* Eu2Te4O11 (space group C2/c, monoclinic), U: 5, valence: 3: r2SCAN+U, with Eu³⁺ and U = 5 eV position of the highest filled 4f level by r2SCAN+U -4.0 eV, position of the lowest empty 4f level by r2SCAN+U 1.7 eV
* Rb3Nd3SeS5 (space group P63), U: 5, valence: 3: r2SCAN+U, with Nd³⁺ and U = 5 eV position of the highest filled 4f level by r2SCAN+U -4.2 eV, position of the lowest empty 4f level by r2SCAN+U 3.1 eV